RbLaF4 in Pnma by DFT (r2SCAN) → conduction-band density-of-states effective mass 36 m_e, N_C (300 K) 5.4e+21 cm^-3, energy separation to the next conduction band 0.00 eV, effective mass of holes 17 m_e, valence-band density-of-states effective mass 22 m_e, effective density of states in the valence band at room temperature 2.6e+21 cm^-3
SrCoO2Br in Cmcm by r2SCAN+U → conduction-band density-of-states effective mass 4.0 m_e, N_C (300 K) 2e+20 cm^-3, separation between the lowest conduction band and the next one of the same spin 0.57 eV, effective mass of holes 5.1 m_e, valence-band density-of-states effective mass 7.8 m_e, effective density of states in the valence band at room temperature 5.4e+20 cm^-3
Rb3La2UTe6 in C2/m by r2SCAN+rVV10 → conduction-band density-of-states effective mass 0.87 m_e, N_C (300 K) 2e+19 cm^-3, separation between the lowest conduction band and the next one of the same spin 0.17 eV, energy separation to the opposite-spin conduction band minimum 0.13 eV, effective mass of holes 21 m_e, valence-band density-of-states effective mass 11 m_e
AlPaTiO6 in P-31c by DFT (r2SCAN) → conduction-band density-of-states effective mass 11 m_e, N_C (300 K) 8.8e+20 cm^-3, energy separation to the next conduction band 0.00 eV, effective mass of holes 3.1 m_e, valence-band density-of-states effective mass 10 m_e, effective density of states in the valence band at room temperature 8.4e+20 cm^-3
Na2LiRhH4 in Cmcm by DFT (r2SCAN) → conduction-band density-of-states effective mass 0.81 m_e, N_C (300 K) 1.8e+19 cm^-3, energy separation to the next conduction band 0.17 eV, effective mass of holes 0.77 m_e, valence-band density-of-states effective mass 8.3 m_e, effective density of states in the valence band at room temperature 6.1e+20 cm^-3
BaPdO3 in R-3m by DFT (r2SCAN) → conduction-band density-of-states effective mass 5.1 m_e, N_C (300 K) 2.9e+20 cm^-3, energy separation to the next conduction band 0.52 eV, effective mass of holes 2.8 m_e, valence-band density-of-states effective mass 4.5 m_e, effective density of states in the valence band at room temperature 2.4e+20 cm^-3
Na2Al(OH)4Cl in P4/nmm by DFT (r2SCAN) → conduction-band density-of-states effective mass 0.46 m_e, N_C (300 K) 8e+18 cm^-3, energy separation to the next conduction band 1.94 eV, effective mass of holes 4.1 m_e, valence-band density-of-states effective mass 5.3 m_e, effective density of states in the valence band at room temperature 3e+20 cm^-3
La2CdPtO6 in P21/c by DFT (r2SCAN) → conduction-band density-of-states effective mass 2.2 m_e, N_C (300 K) 8.3e+19 cm^-3, energy separation to the next conduction band 0.00 eV, effective mass of holes 2.1 m_e, valence-band density-of-states effective mass 3.6 m_e, effective density of states in the valence band at room temperature 1.7e+20 cm^-3
2D layered perovskite Cs3Sb2I9 by r2SCAN+rVV10 → conduction-band density-of-states effective mass 0.33 m_e, N_C (300 K) 4.7e+18 cm^-3, energy separation to the next conduction band 0.67 eV, effective mass of holes 0.84 m_e, valence-band density-of-states effective mass 2.5 m_e, effective density of states in the valence band at room temperature 9.7e+19 cm^-3
FeSc2TiO6 in P1 by r2SCAN+U → conduction-band density-of-states effective mass 9.4 m_e, N_C (300 K) 7.3e+20 cm^-3, separation between the lowest conduction band and the next one of the same spin 0.01 eV, effective mass of holes 18 m_e, valence-band density-of-states effective mass 20 m_e, effective density of states in the valence band at room temperature 2.3e+21 cm^-3
SrSeF6 in R-3m by DFT (r2SCAN) → conduction-band density-of-states effective mass 6.1 m_e, N_C (300 K) 3.8e+20 cm^-3, energy separation to the next conduction band 0.00 eV, effective mass of holes 1.6 m_e, valence-band density-of-states effective mass 2.6 m_e, effective density of states in the valence band at room temperature 1.1e+20 cm^-3
NaLi8NSe3 in Pm-3m by DFT (r2SCAN) → conduction-band density-of-states effective mass 0.59 m_e, N_C (300 K) 1.2e+19 cm^-3, energy separation to the next conduction band 0.00 eV, effective mass of holes 1.4 m_e, valence-band density-of-states effective mass 4.3 m_e, effective density of states in the valence band at room temperature 2.2e+20 cm^-3